| Compound | Symmetry | observed | Theory | Remark | ΔEf [eV/atom] |
|---|---|---|---|---|---|
| MoW₂S₅Te | P3m1 | - | r²SCAN+D3(BJ) | - | -0.82 |
| ordered Ti₄Mo₀.₅W₀.₅Ni₃ | I4/mmm | - | MACE-MPA-0 (machine-learned potential) | - | -0.30 |
| SBr3 | Cm | - | rev-vdW-DF2 | - | -0.23 |
| IrFeV₄Ta₂ | Pm | - | N12 | doubtful: it includes the strain energy of another functional's geometry | -0.25 |
| NiZn₂Ag₃Na₃O₆ | P31m | - | DFT (r2SCAN) | - | -0.94 |
| stannic oxide | Pbca | SnO2 (rutile, P42/mnm): formation enthalpy -580 kJ/mol | SevenNet-0 (machine-learned potential) | - | -1.64 |
| SnCaK₂O₄ | P2/m | - | PBEsol+D3(BJ) | doubtful: it includes the strain energy of another functional's geometry | -2.14 |
| ordered Sn₀.₅Ge₀.₅P₂Te₄ | C2/m | - | r²SCAN+rVV10 | - | 0.12 |
| CuMnSc₂Ge₄ | Amm2 | - | DFT (r2SCAN) | doubtful: it includes the strain energy of another functional's geometry | -0.39 |
| Hf4Ni3Au | Pm | - | DFT-LDA | doubtful: it includes the strain energy of another functional's geometry | -0.49 |
| Sn₆NiPd | P1̄ | - | PET-OMat-S (machine-learned potential) | - | -0.13 |
| ZrAl₄GeO₁₀ | Amm2 | - | DFT-LDA | doubtful: it includes the strain energy of another functional's geometry | -3.16 |